Relaxed structures from a DFT study of Ta substituting for Al at the Σ9 (221)[1-10] symmetric tilt grain boundary in CsCl-type NiAl

They can include metastable forms and reference structures, such as a clean host or a free molecule. Learned potentials proposed many of the starting structures, and made any amorphous part.

A periodic cell (Al83Ni84Ta), relaxed in r2SCAN with the first 21 atoms held:
168
Lattice="6.075 6.075 0 -6.075 6.075 0 0 0 27.7289" pbc="T T T"
Al -4.05 4.291 0.31
Al 0 4.291 0.31
Al 4.05 4.291 0.31
Ni 0 2.107 1.282
Ni -4.05 6.519 1.345
Ni 0 6.519 1.345
Ni 4.05 6.519 1.345
Ni -2.025 8.182 1.282
Ni 2.025 8.182 1.282
Ni -2.025 4.365 26.165
Ni 2.025 4.366 26.165
Ni 0 10.44 26.165
Ni -4.05 5.968 26.339
Ni 0 5.968 26.339
Ni 4.05 5.968 26.339
Al -2.025 2.268 27.45
Al 2.025 2.268 27.45
Al 0 8.343 27.45
Al 0 0.327 27.491
Al -2.025 6.402 27.491
Al 2.025 6.402 27.491
Al -2.026 5.586 2.282
Al 2.025 5.586 2.281
Al 0 11.662 2.282
Al -2.026 2.739 2.741
Al 2.024 2.739 2.74
Ni -4.052 4.205 2.737
Ni -0.003 4.206 2.736
Ni 4.048 4.206 2.736
Al -0.001 8.814 2.74
Ni -0.002 1.594 3.659
Ni -2.026 7.669 3.658
Ni 2.024 7.667 3.658
Al -4.051 6.265 4.002
Al -0.001 6.265 4.003
Al 4.049 6.265 4.003
Ni -2.028 4.815 4.531
Ni 2.023 4.815 4.529
Ni -0.001 10.89 4.531
Al -0.002 3.528 5.036
Al -2.026 9.603 5.036
Al 2.024 9.601 5.035
Ni -2.026 2.172 5.434
Ni 2.023 2.173 5.431
Ni -0.002 8.246 5.434
Al -0.001 0.812 5.949
Al -2.026 6.886 5.95
Al 2.024 6.884 5.951
Ni -4.051 5.549 6.406
Ni -0.003 5.551 6.407
Ni 4.051 5.551 6.407
Al -2.027 4.193 6.91
Al 2.023 4.197 6.907
Al -0.002 10.268 6.91
Ni -0.002 2.843 7.396
Ni -2.028 8.918 7.395
Ni 2.022 8.914 7.39
Al -4.052 7.583 7.829
Al -0.003 7.582 7.835
Al 4.048 7.582 7.835
Ni 0 0.15 8.352
Ni -2.03 6.225 8.353
Ni 2.023 6.226 8.358
Al -4.053 4.868 8.784
Al -0.004 4.876 8.781
Al 4.048 4.877 8.781
Ni -2.027 3.56 9.302
Ni 2.022 3.559 9.29
Ni -0.004 9.635 9.302
Al -0.003 2.142 9.773
Al -2.028 8.217 9.773
Al 2.022 8.221 9.771
Ni -4.054 6.857 10.135
Ni -0.002 6.863 10.151
Ni 4.045 6.864 10.152
Al -2.028 5.606 10.873
Al 2.022 5.602 10.873
Al -0.004 11.681 10.874
Ni -4.052 4.136 11.097
Ni 0.004 4.14 11.083
Ni 4.041 4.14 11.083
Al -2.028 2.827 11.636
Al 2.021 2.812 11.627
Al -0.004 8.902 11.636
Ni -0.014 1.741 12.295
Ni -2.019 7.816 12.296
Ni 2.021 7.809 12.293
Ni -4.054 6.223 12.455
Ni -0.006 6.208 12.467
Ni 4.048 6.208 12.467
Al 0.007 3.829 13.562
Al -2.032 5.785 13.616
Al 2.021 5.766 13.61
Al -2.04 9.904 13.562
Al 2.02 9.911 13.575
Al 0 11.86 13.617
Al -4.054 7.895 14.165
Al 0.044 7.889 14.172
Al 3.996 7.889 14.172
Ni -2.016 4.002 15.156
Ni 2.021 4 15.154
Ni -0.016 5.644 15.181
Ni 4.059 5.644 15.181
Ni -4.054 5.652 15.165
Ni -0.017 10.077 15.157
Al 0.017 0.476 16.15
Al 2.022 6.524 16.142
Al -2.048 6.551 16.149
Al -0.002 3.35 16.611
Ni -0.033 7.928 16.588
Ni 4.078 7.928 16.589
Ni -4.052 7.969 16.602
Al -2.029 9.426 16.611
Ta 2.023 9.4 16.594
Ni 2.023 4.484 17.543
Ni -1.998 4.508 17.556
Ni -0.031 10.583 17.556
Al -4.053 5.919 17.875
Al 0.01 5.901 17.892
Al 4.035 5.901 17.892
Ni -0.001 1.274 18.402
Ni -2.03 7.349 18.402
Ni 2.022 7.352 18.372
Al -2.03 2.556 18.903
Al 2.022 2.554 18.914
Al 0 8.63 18.902
Ni 2.023 9.994 19.233
Ni 0.005 3.919 19.326
Ni -2.035 9.994 19.325
Al -2.031 5.276 19.838
Al 2.022 5.286 19.835
Al 0.001 11.351 19.838
Ni -4.052 6.613 20.287
Ni -0.01 6.613 20.297
Ni 4.055 6.614 20.298
Al -0.001 1.896 20.784
Al -2.029 7.971 20.784
Al 2.022 7.978 20.768
Ni -2.021 3.24 21.274
Ni 2.022 3.255 21.265
Ni -0.009 9.315 21.273
Al -4.053 4.576 21.699
Al -0.004 4.586 21.719
Al 4.049 4.586 21.719
Ni -2.031 5.945 22.236
Ni 2.022 5.948 22.236
Ni 0 12.02 22.237
Al -4.052 7.297 22.657
Al -0.005 7.295 22.664
Al 4.05 7.295 22.664
Ni 0.003 2.538 23.177
Ni -2.032 8.613 23.176
Ni 2.023 8.61 23.168
Al -2.027 3.951 23.646
Al 2.023 3.954 23.649
Al -0.002 10.025 23.646
Ni -4.052 5.309 24.016
Ni -0.002 5.308 24.031
Ni 4.048 5.308 24.031
Al 2.023 6.573 24.749
Al 0 0.494 24.75
Al -2.029 6.569 24.75
Ni -4.053 8.037 24.962
Ni -0.003 8.038 24.965
Ni 4.047 8.038 24.966
Al -0.001 3.271 25.514
Al -2.026 9.346 25.514
Al 2.024 9.351 25.508

A periodic cell (Al83Ni84Ta), relaxed in r2SCAN with the first 21 atoms held:
168
Lattice="6.075 6.075 0 -6.075 6.075 0 0 0 27.7289" pbc="T T T"
Al -4.05 4.291 0.31
Al 0 4.291 0.31
Al 4.05 4.291 0.31
Ni 0 2.107 1.282
Ni -4.05 6.519 1.345
Ni 0 6.519 1.345
Ni 4.05 6.519 1.345
Ni -2.025 8.182 1.282
Ni 2.025 8.182 1.282
Ni -2.025 4.365 26.165
Ni 2.025 4.366 26.165
Ni 0 10.44 26.165
Ni -4.05 5.968 26.339
Ni 0 5.968 26.339
Ni 4.05 5.968 26.339
Al -2.025 2.268 27.45
Al 2.025 2.268 27.45
Al 0 8.343 27.45
Al 0 0.327 27.491
Al -2.025 6.402 27.491
Al 2.025 6.402 27.491
Al -2.025 5.598 2.286
Al 2.025 5.598 2.286
Al 0 11.676 2.29
Al -2.026 2.746 2.738
Al 2.025 2.747 2.739
Ni -4.053 4.215 2.74
Ni -0.002 4.213 2.739
Ni 4.049 4.214 2.739
Al -0.001 8.822 2.737
Ni -0.001 1.612 3.672
Ni -2.024 7.684 3.665
Ni 2.022 7.683 3.664
Al -4.05 6.28 4.008
Al 0 6.277 4.008
Al 4.049 6.28 4.007
Ni -2.027 4.834 4.535
Ni 2.025 4.834 4.536
Ni -0.002 10.913 4.544
Al -0.001 3.55 5.043
Al -2.025 9.622 5.04
Al 2.023 9.622 5.039
Ni -2.025 2.194 5.438
Ni 2.022 2.193 5.439
Ni -0.001 8.262 5.433
Al -0.001 0.834 5.962
Al -2.028 6.903 5.954
Al 2.026 6.903 5.954
Ni -4.054 5.568 6.419
Ni -0.001 5.569 6.423
Ni 4.052 5.568 6.418
Al -2.027 4.217 6.917
Al 2.023 4.218 6.917
Al -0.002 10.28 6.926
Ni -0.002 2.88 7.408
Ni -2.039 8.931 7.386
Ni 2.035 8.931 7.384
Al -4.057 7.606 7.844
Al -0.002 7.611 7.838
Al 4.052 7.606 7.843
Ni -0.002 0.169 8.357
Ni -2.034 6.248 8.36
Ni 2.03 6.249 8.36
Al -4.057 4.886 8.796
Al -0.002 4.921 8.811
Al 4.051 4.886 8.796
Ni -2.011 3.595 9.307
Ni 2.007 3.594 9.307
Ni -0.004 9.634 9.361
Al -0.003 2.166 9.777
Al -2.037 8.247 9.778
Al 2.031 8.248 9.778
Ni -4.047 6.889 10.156
Ni 4.042 6.89 10.155
Ni -0.003 6.977 10.176
Al -0.003 11.716 10.837
Al -1.999 5.638 10.872
Al 1.993 5.638 10.871
Ni -4.003 4.142 11.114
Ni 3.998 4.142 11.115
Ni -0.003 4.152 11.123
Al -1.993 2.831 11.64
Al 1.986 2.831 11.64
Ta -0.003 9.02 11.851
Ni -0.004 1.704 12.315
Ni -2.103 7.778 12.311
Ni 2.095 7.778 12.311
Ni -4.065 6.157 12.468
Ni 4.057 6.157 12.468
Ni -0.004 6.268 12.47
Al -0.004 3.806 13.593
Al -2.022 5.732 13.624
Al 2.014 5.732 13.623
Al -2.095 9.86 13.644
Al 2.088 9.86 13.643
Al -0.004 11.755 13.591
Al -4.105 7.838 14.17
Al 4.097 7.838 14.17
Al -0.004 7.788 14.277
Ni -0.003 9.996 15.096
Ni -2.022 3.953 15.152
Ni 2.015 3.952 15.152
Ni -4.05 5.623 15.219
Ni 4.044 5.623 15.219
Ni -0.003 5.589 15.25
Al -0.003 0.478 16.132
Al -2.029 6.552 16.16
Al 2.023 6.552 16.16
Al -0.002 3.318 16.627
Ni -4.053 7.932 16.604
Ni -0.002 7.927 16.643
Ni 4.049 7.932 16.604
Al -2.029 9.399 16.619
Al 2.024 9.399 16.619
Ni -2.022 4.474 17.529
Ni 2.019 4.474 17.529
Ni -0.002 10.546 17.488
Al -4.053 5.88 17.874
Al -0.002 5.874 17.895
Al 4.048 5.88 17.875
Ni -0.003 1.251 18.395
Ni -2.026 7.333 18.408
Ni 2.021 7.333 18.408
Al -2.026 2.544 18.906
Al 2.021 2.544 18.905
Al -0.002 8.631 18.919
Ni -0.001 3.897 19.32
Ni -2.028 9.979 19.301
Ni 2.026 9.98 19.302
Al -2.026 5.264 19.825
Al 2.022 5.264 19.824
Al -0.002 11.335 19.809
Ni -4.051 6.601 20.277
Ni -0.002 6.605 20.293
Ni 4.048 6.601 20.277
Al -0.002 1.878 20.781
Al -2.028 7.961 20.784
Al 2.024 7.961 20.784
Ni -2.024 3.237 21.268
Ni 2.02 3.236 21.267
Ni -0.002 9.317 21.272
Al -4.051 4.575 21.706
Al -0.002 4.575 21.713
Al 4.046 4.575 21.706
Ni -2.027 5.934 22.231
Ni 2.021 5.934 22.231
Ni -0.003 12.004 22.225
Al -4.053 7.283 22.658
Al -0.002 7.287 22.663
Al 4.049 7.283 22.658
Ni -0.002 2.524 23.173
Ni -2.029 8.603 23.172
Ni 2.025 8.603 23.172
Al -2.026 3.944 23.645
Al 2.023 3.944 23.645
Al -0.002 10.019 23.647
Ni -4.051 5.298 24.027
Ni -0.002 5.299 24.029
Ni 4.047 5.298 24.027
Al -0.001 0.488 24.745
Al -2.027 6.565 24.746
Al 2.024 6.564 24.746
Ni -4.053 8.033 24.963
Ni -0.002 8.034 24.965
Ni 4.048 8.033 24.963
Al 0 3.266 25.513
Al -2.026 9.342 25.513
Al 2.025 9.341 25.513

A periodic cell (Al83Ni84Ta), relaxed in r2SCAN with the first 21 atoms held:
168
Lattice="6.075 6.075 0 -6.075 6.075 0 0 0 27.7289" pbc="T T T"
Al -4.05 4.291 0.31
Al 0 4.291 0.31
Al 4.05 4.291 0.31
Ni 0 2.107 1.282
Ni -4.05 6.519 1.345
Ni 0 6.519 1.345
Ni 4.05 6.519 1.345
Ni -2.025 8.182 1.282
Ni 2.025 8.182 1.282
Ni -2.025 4.365 26.165
Ni 2.025 4.366 26.165
Ni 0 10.44 26.165
Ni -4.05 5.968 26.339
Ni 0 5.968 26.339
Ni 4.05 5.968 26.339
Al -2.025 2.268 27.45
Al 2.025 2.268 27.45
Al 0 8.343 27.45
Al 0 0.327 27.491
Al -2.025 6.402 27.491
Al 2.025 6.402 27.491
Al -2.026 5.572 2.279
Al 2.025 5.575 2.278
Al 0 11.647 2.279
Al -2.024 2.727 2.745
Al 2.024 2.726 2.745
Ni -4.052 4.195 2.738
Ni 0 4.196 2.735
Ni 4.046 4.196 2.735
Al -0.003 8.802 2.745
Ni 0.002 1.571 3.656
Ni -2.029 7.646 3.656
Ni 2.024 7.654 3.654
Al -4.051 6.244 4.009
Al -0.001 6.248 4.001
Al 4.049 6.248 4.002
Ni -2.025 4.793 4.53
Ni 2.023 4.795 4.524
Ni -0.003 10.867 4.529
Al 0 3.503 5.032
Al -2.028 9.577 5.032
Al 2.024 9.582 5.038
Ni -2.024 2.149 5.433
Ni 2.023 2.145 5.444
Ni -0.004 8.223 5.434
Al 2.024 6.863 5.944
Al 0 0.782 5.952
Al -2.028 6.857 5.952
Ni -4.051 5.522 6.42
Ni 0 5.523 6.399
Ni 4.048 5.523 6.399
Al -2.026 4.164 6.909
Al 2.023 4.167 6.898
Al -0.003 10.239 6.908
Ni 0.006 2.808 7.392
Ni -2.038 8.882 7.392
Ni 2.022 8.886 7.398
Al -0.008 7.549 7.83
Al 4.052 7.55 7.829
Al -4.053 7.545 7.851
Ni 2.022 6.188 8.34
Ni 0.005 0.111 8.364
Ni -2.036 6.186 8.365
Al -4.054 4.837 8.797
Al -0.008 4.837 8.771
Al 4.051 4.837 8.771
Ni -2.026 3.519 9.295
Ni 2.022 3.537 9.284
Ni -0.006 9.594 9.294
Al -0.002 2.102 9.775
Al -2.031 8.178 9.776
Al 2.021 8.175 9.767
Ni -0.008 6.815 10.132
Ni 4.05 6.814 10.13
Ni -4.054 6.822 10.184
Al -2.03 5.556 10.899
Al 2.021 5.561 10.864
Al -0.003 11.632 10.899
Ni -4.053 4.07 11.128
Ni 0.003 4.104 11.075
Ni 4.041 4.104 11.075
Al -2.006 2.762 11.63
Al 2.021 2.804 11.616
Al -0.028 8.839 11.631
Ni 0.034 1.707 12.307
Ni -2.067 7.782 12.308
Ni 2.019 7.767 12.291
Ni 0.003 6.185 12.45
Ni 4.038 6.187 12.449
Ni -4.054 6.108 12.516
Al 0.001 3.827 13.566
Al -2.002 5.779 13.646
Al 2.021 5.772 13.635
Al -2.034 9.902 13.566
Al -0.032 11.853 13.646
Ta 2.021 9.832 13.664
Al -0.082 7.841 14.163
Al 4.123 7.841 14.164
Al -4.054 7.891 14.165
Ni -2.043 3.966 15.137
Ni 0.01 10.04 15.136
Ni 2.022 4 15.155
Ni -0.005 5.634 15.227
Ni 4.049 5.633 15.227
Ni -4.054 5.705 15.257
Al 2.022 6.592 16.147
Al -0.013 0.554 16.156
Al -2.019 6.628 16.157
Al 0.002 3.372 16.64
Ni -4.052 7.997 16.616
Ni 0.01 7.976 16.596
Ni 4.036 7.976 16.596
Al -2.033 9.446 16.642
Al 2.023 9.449 16.677
Ni -2.02 4.54 17.511
Ni 2.023 4.507 17.543
Ni -0.008 10.615 17.509
Al -4.053 5.943 17.886
Al 0.002 5.925 17.878
Al 4.042 5.926 17.878
Ni -0.008 1.302 18.41
Ni -2.023 7.376 18.41
Ni 2.022 7.374 18.395
Al -2.029 2.596 18.896
Al 2.022 2.58 18.921
Al -0.002 8.671 18.896
Ni 0.003 3.943 19.317
Ni -2.032 10.017 19.317
Ni 2.023 10.027 19.298
Al -2.025 5.303 19.82
Al 2.023 5.306 19.828
Al -0.005 11.377 19.819
Ni -4.052 6.633 20.294
Ni -0.003 6.645 20.276
Ni 4.048 6.645 20.276
Al -0.003 1.917 20.785
Al -2.027 7.992 20.785
Al 2.023 7.997 20.776
Ni -2.025 3.272 21.261
Ni 2.022 3.271 21.275
Ni -0.005 9.346 21.261
Al -4.052 4.601 21.707
Al -0.002 4.61 21.71
Al 4.048 4.609 21.709
Ni -2.03 5.96 22.231
Ni 2.022 5.966 22.233
Ni -0.001 12.035 22.23
Al -4.052 7.309 22.663
Al -0.003 7.313 22.654
Al 4.049 7.314 22.654
Ni 0.001 2.553 23.171
Ni -2.029 8.627 23.171
Ni 2.023 8.624 23.171
Al -2.026 3.963 23.644
Al 2.024 3.968 23.649
Al -0.002 10.038 23.644
Ni -4.052 5.316 24.025
Ni -0.004 5.325 24.024
Ni 4.05 5.326 24.023
Al 0 0.504 24.748
Al -2.028 6.579 24.748
Al 2.023 6.58 24.749
Ni -4.052 8.046 24.964
Ni -0.004 8.044 24.962
Ni 4.049 8.043 24.962
Al -0.001 3.282 25.509
Al -2.025 9.357 25.509
Al 2.024 9.354 25.509

A periodic cell (Al83Ni84Ta), relaxed in r2SCAN with the first 21 atoms held:
168
Lattice="6.075 6.075 0 -6.075 6.075 0 0 0 27.7289" pbc="T T T"
Al -4.05 4.291 0.31
Al 0 4.291 0.31
Al 4.05 4.291 0.31
Ni 0 2.107 1.282
Ni -4.05 6.519 1.345
Ni 0 6.519 1.345
Ni 4.05 6.519 1.345
Ni -2.025 8.182 1.282
Ni 2.025 8.182 1.282
Ni -2.025 4.365 26.165
Ni 2.025 4.366 26.165
Ni 0 10.44 26.165
Ni -4.05 5.968 26.339
Ni 0 5.968 26.339
Ni 4.05 5.968 26.339
Al -2.025 2.268 27.45
Al 2.025 2.268 27.45
Al 0 8.343 27.45
Al 0 0.327 27.491
Al -2.025 6.402 27.491
Al 2.025 6.402 27.491
Al -2.026 5.583 2.279
Al 2.025 5.583 2.279
Al 0 11.658 2.282
Al -2.024 2.735 2.737
Al 2.023 2.735 2.738
Ni -4.051 4.203 2.735
Ni -0.002 4.203 2.735
Ni 4.047 4.203 2.735
Al -0.001 8.813 2.738
Ni -0.002 1.586 3.659
Ni -2.025 7.666 3.656
Ni 2.024 7.665 3.656
Al -4.05 6.259 4.001
Al 0 6.263 3.996
Al 4.048 6.259 4.002
Ni -2.021 4.814 4.528
Ni 2.018 4.814 4.528
Ni -0.001 10.881 4.533
Al 0 3.521 5.028
Al -2.029 9.598 5.031
Al 2.026 9.598 5.03
Ni -2.025 2.167 5.423
Ni 2.023 2.167 5.423
Ni -0.001 8.242 5.431
Al -0.001 0.797 5.944
Al -2.027 6.877 5.943
Al 2.025 6.876 5.944
Ni -4.044 5.534 6.402
Ni -0.001 5.538 6.398
Ni 4.044 5.535 6.403
Al -2.028 4.184 6.907
Al 2.026 4.184 6.907
Al -0.002 10.268 6.921
Ni -0.002 2.828 7.375
Ni -2.027 8.904 7.38
Ni 2.023 8.905 7.379
Al -4.05 7.576 7.819
Al -0.002 7.564 7.822
Al 4.046 7.577 7.82
Ni -2.024 6.211 8.347
Ni 2.02 6.211 8.348
Ni -0.003 0.166 8.389
Al -0.002 4.846 8.769
Al -4.055 4.864 8.79
Al 4.05 4.865 8.791
Ni -2.034 3.556 9.302
Ni 2.03 3.555 9.302
Ni -0.003 9.604 9.314
Al -0.003 2.175 9.775
Al -2.007 8.203 9.763
Al 2.001 8.204 9.762
Ni -0.002 6.807 10.133
Ni -4.042 6.897 10.132
Ni 4.037 6.899 10.134
Al -2.047 5.595 10.883
Al 2.042 5.594 10.883
Ta -0.002 11.656 10.889
Ni -4.049 4.087 11.108
Ni 4.045 4.086 11.109
Ni -0.002 4.156 11.099
Al -0.003 8.815 11.644
Al -2.011 2.816 11.651
Al 2.005 2.813 11.65
Ni -0.004 1.743 12.343
Ni -2.057 7.796 12.329
Ni 2.052 7.796 12.327
Ni -4.066 6.201 12.466
Ni -0.003 6.225 12.468
Ni 4.059 6.2 12.467
Al -0.003 3.84 13.6
Al -2.024 5.769 13.641
Al 2.018 5.769 13.641
Al -2.002 9.913 13.585
Al 1.995 9.913 13.585
Al -0.003 11.863 13.685
Al -4.044 7.888 14.186
Al -0.004 7.886 14.195
Al 4.039 7.888 14.186
Ni -2.038 3.997 15.165
Ni 2.032 3.997 15.165
Ni -4.05 5.654 15.232
Ni -0.003 5.654 15.216
Ni 4.044 5.654 15.231
Ni -0.003 10.063 15.182
Al -0.003 0.51 16.175
Al -2.025 6.585 16.164
Al 2.02 6.585 16.164
Al -0.002 3.36 16.616
Ni -4.049 7.967 16.618
Ni -0.001 7.958 16.622
Ni 4.046 7.968 16.618
Al -2.023 9.43 16.63
Al 2.02 9.43 16.63
Ni -2.026 4.501 17.539
Ni 2.025 4.501 17.539
Ni -0.001 10.577 17.552
Al -4.052 5.905 17.886
Al -0.002 5.904 17.887
Al 4.047 5.905 17.886
Ni -0.002 1.287 18.414
Ni -2.027 7.352 18.416
Ni 2.023 7.353 18.416
Al -2.03 2.57 18.918
Al 2.026 2.57 18.918
Al -0.002 8.641 18.919
Ni -0.001 3.922 19.312
Ni -2.024 10 19.321
Ni 2.022 10 19.321
Al -2.027 5.284 19.832
Al 2.023 5.284 19.832
Al -0.002 11.363 19.836
Ni -4.051 6.622 20.288
Ni -0.001 6.619 20.29
Ni 4.048 6.622 20.288
Al -0.002 1.903 20.791
Al -2.026 7.976 20.791
Al 2.022 7.976 20.791
Ni -2.029 3.254 21.276
Ni 2.024 3.255 21.276
Ni -0.003 9.33 21.277
Al -4.052 4.591 21.716
Al -0.002 4.589 21.714
Al 4.048 4.591 21.716
Ni -2.028 5.946 22.237
Ni 2.021 5.946 22.237
Ni -0.003 12.023 22.238
Al -4.052 7.297 22.664
Al -0.003 7.296 22.665
Al 4.047 7.297 22.664
Ni -0.002 2.539 23.177
Ni -2.026 8.613 23.177
Ni 2.022 8.613 23.177
Al -2.027 3.954 23.651
Al 2.024 3.954 23.651
Al -0.002 10.029 23.651
Ni -4.052 5.309 24.03
Ni -0.002 5.306 24.03
Ni 4.047 5.309 24.031
Al -2.026 6.571 24.75
Al 2.023 6.571 24.75
Al -0.002 0.497 24.75
Ni -4.053 8.039 24.967
Ni -0.003 8.039 24.966
Ni 4.047 8.039 24.966
Al -0.001 3.271 25.515
Al -2.026 9.346 25.515
Al 2.024 9.346 25.515

A periodic cell (Al83Ni84Ta), relaxed in r2SCAN with the first 21 atoms held:
168
Lattice="6.075 6.075 0 -6.075 6.075 0 0 0 27.7289" pbc="T T T"
Al -4.05 4.291 0.31
Al 0 4.291 0.31
Al 4.05 4.291 0.31
Ni 0 2.107 1.282
Ni -4.05 6.519 1.345
Ni 0 6.519 1.345
Ni 4.05 6.519 1.345
Ni -2.025 8.182 1.282
Ni 2.025 8.182 1.282
Ni -2.025 4.365 26.165
Ni 2.025 4.366 26.165
Ni 0 10.44 26.165
Ni -4.05 5.968 26.339
Ni 0 5.968 26.339
Ni 4.05 5.968 26.339
Al -2.025 2.268 27.45
Al 2.025 2.268 27.45
Al 0 8.343 27.45
Al 0 0.327 27.491
Al -2.025 6.402 27.491
Al 2.025 6.402 27.491
Al -2.024 5.583 2.281
Al 2.024 5.583 2.281
Al 0 11.661 2.279
Al -2.026 2.738 2.74
Al 2.025 2.738 2.74
Ni -4.053 4.204 2.735
Ni -0.002 4.204 2.737
Ni 4.049 4.204 2.735
Al -0.001 8.811 2.739
Ni -0.001 1.594 3.659
Ni -2.024 7.663 3.657
Ni 2.023 7.662 3.657
Al -4.05 6.264 3.998
Al -0.001 6.26 4.007
Al 4.05 6.264 3.998
Ni -2.027 4.812 4.531
Ni 2.024 4.813 4.531
Ni -0.001 10.885 4.524
Al -0.001 3.525 5.037
Al -2.026 9.597 5.031
Al 2.025 9.597 5.031
Ni -2.028 2.167 5.432
Ni 2.025 2.168 5.432
Ni -0.001 8.243 5.43
Al -0.001 0.806 5.947
Al -2.023 6.879 5.95
Al 2.021 6.879 5.95
Ni -4.048 5.546 6.393
Ni -0.001 5.543 6.422
Ni 4.047 5.546 6.393
Al -2.026 4.188 6.908
Al 2.023 4.189 6.908
Al -0.002 10.265 6.897
Ni -0.002 2.833 7.397
Ni -2.029 8.908 7.386
Ni 2.025 8.908 7.386
Al -4.05 7.572 7.829
Al -0.002 7.578 7.839
Al 4.046 7.571 7.829
Ni -0.001 0.141 8.347
Ni -2.023 6.217 8.359
Ni 2.019 6.217 8.359
Al -4.049 4.868 8.77
Al -0.002 4.869 8.793
Al 4.045 4.868 8.771
Ni -2.028 3.543 9.293
Ni 2.024 3.544 9.293
Ni -0.002 9.645 9.272
Al -0.002 2.11 9.765
Al -2.023 8.215 9.769
Al 2.018 8.214 9.768
Ni -4.03 6.849 10.143
Ni 4.025 6.85 10.143
Ni -0.002 6.861 10.17
Al -2.017 5.59 10.88
Al 2.012 5.59 10.88
Al -0.003 11.684 10.87
Ni -4.027 4.143 11.074
Ni -0.002 4.079 11.065
Ni 4.024 4.144 11.075
Al -2.031 2.798 11.634
Al 2.026 2.798 11.633
Al -0.003 8.959 11.563
Ni -0.003 1.732 12.299
Ni -1.98 7.817 12.346
Ni 1.974 7.818 12.346
Ni -0.003 6.115 12.453
Ni -4.059 6.218 12.461
Ni 4.054 6.219 12.461
Al -0.003 3.804 13.582
Al -2.046 5.769 13.636
Al 2.041 5.769 13.636
Al -2.036 9.937 13.573
Al 2.029 9.937 13.573
Al -0.003 11.868 13.633
Ta -0.004 7.918 14.121
Al -3.99 7.884 14.188
Al 3.982 7.884 14.189
Ni -2.008 3.993 15.157
Ni 2.002 3.993 15.157
Ni -0.003 5.642 15.218
Ni -4.061 5.656 15.219
Ni 4.056 5.655 15.22
Ni -0.003 10.098 15.178
Al -2.034 6.6 16.139
Al 2.029 6.599 16.139
Al -0.002 0.518 16.17
Al -0.002 3.352 16.641
Ni -0.001 7.947 16.628
Ni -4.06 7.972 16.622
Ni 4.057 7.972 16.622
Al -2.029 9.424 16.591
Al 2.025 9.424 16.59
Ni -2.037 4.515 17.53
Ni 2.034 4.515 17.53
Ni -0.001 10.561 17.546
Al -4.059 5.905 17.875
Al -0.002 5.89 17.887
Al 4.054 5.905 17.875
Ni -0.002 1.304 18.416
Ni -2.026 7.337 18.412
Ni 2.022 7.337 18.412
Al -2.033 2.574 18.914
Al 2.029 2.574 18.914
Al -0.002 8.635 18.936
Ni -0.001 3.923 19.323
Ni -2.02 9.994 19.301
Ni 2.018 9.994 19.3
Al -2.034 5.279 19.831
Al 2.03 5.279 19.831
Al -0.002 11.362 19.825
Ni -4.056 6.624 20.282
Ni -0.002 6.605 20.287
Ni 4.052 6.625 20.282
Al -0.002 1.903 20.792
Al -2.026 7.974 20.788
Al 2.021 7.974 20.788
Ni -2.031 3.253 21.275
Ni 2.027 3.252 21.276
Ni -0.003 9.33 21.279
Al -4.054 4.589 21.709
Al -0.003 4.586 21.717
Al 4.049 4.589 21.709
Ni -2.029 5.945 22.234
Ni 2.022 5.944 22.234
Ni -0.003 12.023 22.233
Al -4.051 7.296 22.662
Al -0.002 7.295 22.661
Al 4.046 7.296 22.661
Ni -0.002 2.535 23.178
Ni -2.027 8.612 23.176
Ni 2.022 8.613 23.176
Al -2.028 3.953 23.649
Al 2.024 3.953 23.649
Al -0.002 10.029 23.65
Ni -4.052 5.308 24.027
Ni -0.003 5.306 24.03
Ni 4.048 5.308 24.027
Al -0.001 0.495 24.749
Al -2.027 6.571 24.749
Al 2.023 6.571 24.748
Ni -4.052 8.038 24.965
Ni -0.003 8.039 24.966
Ni 4.047 8.038 24.965
Al -0.001 3.271 25.515
Al -2.026 9.347 25.513
Al 2.024 9.347 25.514
